Calculated properties

[HSE] baddeleyite-type HfO2, In at the Hf position adjacent to a H interstitial, charge -1, spin 1/2, about C1 symmetry, nucleus: Hf with 7 O at 2.04 to 2.26 Å, 5.65 Å from the atom with the most spin (remark: hardly checked against measurements for such a metal; this charge is never the stable one; the orbital term is left out, and may be large; the isotropic part lacks core polarization): smallest-magnitude principal value of the ¹⁷⁷Hf hyperfine tensor = 15.7 MHz, hafnium-177 hyperfine interaction tensor eigenvalue with the middle absolute value = 16.7 MHz, principal component of A(¹⁷⁷Hf) with the largest absolute value = 17.1 MHz